First-principles data

Ag2Ga2SeS3(001) in C2, #5 by r²SCAN+rVV10 => surface energy σ 0.56 J/m2